Computed values

At the DFT (r2SCAN) level, lanthanum bismuth aluminum oxide (LaBiAl$_{2}$O$_{6}$) (space group R32, rhombohedral) shows a unit-cell parameter a of 5.366 Å, a cell length c of 13.04 Å, a mass per unit volume of 7.626 g/cm3, a mean NN distance of 2.012 Å, a shortest Bi–neighbor distance in the first coordination shell of 2.405 Å and a d$_{max}$ from Bi to its first coordination shell of 2.405 Å.